When Ca on Ga's site next to a vacancy of Ga in β-Ga2O3 (space group C2/m) (on the Ga site with 4 O neighbours at a mean 1.84 Å and the Ga site with 6 O neighbours at a mean 2.00 Å, net spin 1 μB at charge +1 and 2 μB at charge 0) is calculated with DD-r²SCAN (remark: the same atoms are lower as another defect; the spin is unsure; may be a broken-symmetry spin state; the carrier's state changes on the way, so the curve is extrapolated; such barriers missed their lab check, and real ones can be far lower), the nonradiative electron capture barrier in the Marcus approximation, charge state +1 before capture is 0.91 eV.

We ran r²SCAN on HSE06 geometries on aluminum at a substitutional site adjacent to aluminum at a substitutional site in diamond (carbon) (charge +1, spin 1/2, about Cs symmetry) and found that its sum of Al atomic spin populations is 0.05 electrons and its sum of C atomic spin populations is 0.95 electrons.

We ran PBEsol on HSE06 geometries on an O vacancy (charge +2; 0.1 Å into the amorphous Al2O3 from the interface; nearest its centre are O at 0.3 Å, Al at 1.8 Å and Zr at 2.2 Å) in a stack of amorphous ZrO₂/amorphous Al₂O₃ heterostructure (remark: atoms' shifts narrowly missed their lab check; one small model of the interface; includes a wider rearrangement of the stack; atoms move off their sites; the defect has rebonded away from its first site) and found that its initial-state contribution to the defect-induced O 1s binding-energy shift ΔEB of an individual atom 2.9 Å from the defect center (algebraically 2nd highest of 3 distinct shifts at that distance) is 0.45 eV, its defect-induced initial-state O 1s binding-energy shift for one atom 2.9 Å from the defect center (highest value among 3 site types at that distance) is 0.66 eV, its defect-induced initial-state O 1s binding-energy shift for one atom 3.1 Å from the defect center (3rd highest value among 3 site types at that distance) is 0.21 eV, its initial-state contribution to the defect-induced O 1s binding-energy shift ΔEB of an individual atom 3.1 Å from the defect center (algebraically 2nd highest of 3 distinct shifts at that distance) is 0.46 eV, its defect-induced initial-state O 1s binding-energy shift for one atom 3.1 Å from the defect center (highest value among 3 site types at that distance) is 0.56 eV and its initial-state O 1s XPS shift produced by the defect at a single atomic site 3.3 Å from its center is 0.28 eV.

We ran r²SCAN+rVV10 on a neutral P atom on N's site in hydrogen-covered GaN(0001) (H on three top atoms in four, 1.05 nm² cell) (remark: this method missed its lab check; includes a rearrangement of the surface) and found that its segregation energy from layer 6 to layer 4, negative if favorable is -0.28 eV.

When the elementary step IrF₂* + H* → IrF* + HF* on Ir(100) is calculated with rev-vdW-DF2 (remark: this method puts whole depositions too far uphill), the reaction energy for separately adsorbed reactants and products is -0.21 eV.

We ran r²SCAN on HSE06 geometries on oxygen-site fluorine adjacent to aluminum-site calcium in α-alumina (charge -1, spin 1/2, about C1 symmetry, nucleus: F with 1 Al at 1.72 Å and 1 Ca at 2.09 Å, part of the defect, 2.66 Å from the atom with the most spin) (remark: this charge is never the stable one; in a test radical the isotropic part was over 25% off the all-electron value) and found that its a_iso(¹⁹F) is 967 MHz and its anisotropic ¹⁹F hyperfine constant b (A∥ = a + 2b) is 124 MHz.

When the reactant complex of the gas-phase abstraction SiH(N(CH3)2)3 + OH → SiH(N(CH2)(CH3))(N(CH3)2)2 + H2O (doublet) is calculated with r²SCAN-D4//ωB97X-D3(BJ) (remark: not checked against measurements), the ΔH(298 K) relative to separated reactants is -49.2 kJ mol⁻¹.

We ran HISS on an O vacancy near the interface between monoclinic HfO₂(001) and amorphous SiO₂, HfO₂ on top (6.0 Å into the amorphous SiO2 from interface 1, total charge 0, reaction: Si-Si + HCl → Si-Cl + H-Si) (remark: one path at one site in one model; the reactants have a lower arrangement; not checked against measurements) and found that its activation energy of the forward reaction is 1.43 eV and its total-energy change from initial to final state is -0.72 eV.

When SiHI₂* dissociation to SiHI* + I* on the Ru/Si termination of CsCl-type RuSi(110), Si-precovered at 14.4 nm⁻² (0.97 nm² cell) is calculated with rev-vdW-DF2 (remark: this method missed its lab check on clean surfaces' barriers; the surface itself rearranges), the reverse activation barrier from the separately adsorbed products is 0.53 eV.

We ran CCSD(T)//ωB97X-D3(BJ) on the gas-phase dissociative electron attachment e⁻ + Ge(vinyl)3 → Ge(vinyl)2 + C2H3⁻ (remark: not checked against measurements) and found that its 0 K thermochemical limit for the reaction is 1.67 eV.

When interstitial Au in amorphous Ru₄₆W₂₈N₂₆ (relaxed from the largest voids, mean over sites) is calculated with PBEsol on r²SCAN geometries (remark: not checked against measurements; a learned potential made the glass; the glass settled further at some sites), the formation energy in the Au-rich limit (bulk Au reference) is 0.95 eV.

We ran rev-vdW-DF2//r²SCAN+rVV10 on the reaction Hf(CH3COO)3* + F* → Hf vacancy + HfF(CH3COO)3(g) at a top Hf atom (originally bonded to 6 F; already out on the surface, 6.3 Å from its lattice site) on fluorinated (1̄11) surface of monoclinic HfO₂ with 18.3 F atoms per nm² (in a rebuilt form of the surface, 1.31 nm² cell) (remark: not checked against measurements; includes a rearrangement of the surface; the last uptake includes an O atom's return to its site; the surface has many rebuilt forms, and lower ones may exist; the surface is metastable, as it has a lower form) and found that its E_des(etch product) is 3.20 eV.

When one impact of a neutral 50 eV Ar atom on Cl-terminated Si(100)-(2×1) (one Cl per dimer atom) (incident at 55° from the normal, on a line that passes 0.91 Å from Cl 1.9 Å above the top and 1.65 Å from Si 1.2 Å below the top, slab at 0 K, depths below the host's highest atom, negative above it) is calculated with r²SCAN molecular dynamics (remark: one trajectory, not a mean), the potential energy gain after 0.8 fs is -0.01 eV, the potential energy gain after 5 fs is -0.01 eV, the potential energy gain after 9.2 fs is 0.01 eV, the potential energy gain after 13.4 fs is 0.02 eV, the potential energy gain after 17.6 fs is 0.02 eV and the potential energy gain after 21.7 fs is 0.12 eV.

We ran LAK on r²SCAN geometries on an O atom (bonded to 3 In and 1 Ga; 3.95 Å from the defect) at interstitial H (charge -1; as a hydroxyl; nearest metals Zn at 2.6 Å, Ga at 2.7 Å, In at 2.7 Å, In at 2.7 Å and Zn at 3.1 Å) in amorphous mixed oxide of indium, gallium and zinc in the atomic proportions 2:1:1 (remark: such values missed their lab check; a learned potential made the glass; it may ionize in a larger cell; metals trap two of the electrons, and in HSE06 such forms are almost never as stable as charge +1) and found that its ¹⁷O quadrupole coupling C_Q (eQV_zz/h) is -2.41 MHz.

When oxygen-site nitrogen in A-lanthanum oxide (net spin 1 μB at charge 0 and 0 μB at charge -1) is calculated with r²SCAN + one-dimensional multiphonon theory with HSE06 coupling (remark: the host also self-traps holes; other routes probably dominate; such values missed their lab check badly, and real capture can be far faster), the hole capture cross-section σp at 300 K via direct multiphonon emission, defect charge q = -1 before capture is 6.5e-18 cm².

We ran harmonic transition-state theory on rev-vdW-DF2 on the reaction AlH3(N(CH3)3)* → AlH2(N(CH3)3)* + H* on Al/Ni-terminated NiAl(110) precovered with 2.4 dmap per nm² (1.64 nm² cell, dmap: 1-dimethylamino-2-propoxide) (remark: this method missed its lab check on clean surfaces' barriers; the layer has a lower arrangement that the search missed; any barrier to entering the layer is left out; may be too fast, as any rise to the separated fragments isn't counted) and found that its log10 of the reactive sticking coefficient at 300 °C, neglecting site blocking by the layer is 0.0.